Calculated properties

At the optB88-vdW//rev-vdW-DF2 level, H2 on Mo(110) in the presence of preadsorbed acac (1.7 ligands/nm²) (1.75 nm² cell, acac: acetylacetonate) (remark: the same calculation in rev-vdW-DF2 missed its lab check on clean surfaces; it may split as it lands; the search may have missed a lower arrangement of the layer; the clean surface's cell may differ in width) shows an adsorption energy relative to that on the clean surface (positive = destabilized) of -0.02 eV. According to r²SCAN+rVV10//rev-vdW-DF2, adsorbed Zn(C2H5)2 on Ir(111) with preadsorbed C2H5 at 4.8 per nm² (1.03 nm² cell) (remark: the same calculation in rev-vdW-DF2 missed its lab check on clean surfaces; it may split as it lands; an adsorbed state may be short-lived) has an adsorption energy relative to that on the clean surface (positive = destabilized) of 1.57 eV.